single Bi atom adsorbed at an A-type, square-microfaceted step of Au(111) by r2SCAN+rVV10 (remark: this method missed its lab check on metal adatoms) => adatom adsorption energy at the lower step edge, referenced to the isolated atom (negative if bound) -3.648 eV